Calculated properties

Crystal & Space group & Theory & Result \\
\hline
triclinic ScInLi$_{2}$SSe$_{3}$ & P1, #1 & HSE06 & CBM effective mass 0.74 m_e \\
hexagonal Mg$_{3}$Co$_{2}$Y & P6/mmm, #191 & r2SCAN & N(E) within ~0.2 eV of E$_{F}$ 0.632 states/eV per atom; electron spin polarization in an energy window around E$_{F}$ -10.39 %; largest on-site spin moment 1.752 Bohr magnetons \\